{"formula": "the aqueous equilibrium [SiO(OH)3]⁻ + C9H7NO ⇌ [Si(C9H6NO)(OH)4]⁻", "case": "ligand, in any protonation state: 8-hydroxyquinolinate", "xc": "ωB97M-V/SMD//B3LYP-D4 with 12 explicit outer waters", "remark": "not checked against measurements, and ωB97M-V/SMD's mean absolute error on binding constants is 2.5 log units", "log K at 25 °C": -1.7, "ΔrG⦵(25 °C) [kJ/mol]": 9.9}